Simulation summary

dissociation of adsorbed COOH into adsorbed CO2 and H on the Hf/N-terminated HfN(100) surface
functional: r2SCAN+rVV10//rev-vdW-DF2
remark: not checked against measurements
ΔrE for separately adsorbed species: -0.89 eV